Sc6Cu2Au in Immm, orthorhombic
functional: r2SCAN
average Bader volume per Sc atom: 15.3 Å^3
average Bader volume per Cu atom: 25.4 Å^3
average Bader volume per Au atom: 39.0 Å^3

NbRu2Zn in Fm-3m
functional: r2SCAN
average Bader volume per Nb atom: 12.5 Å^3
average Bader volume per Ru atom: 17.2 Å^3
average Bader volume per Zn atom: 11.2 Å^3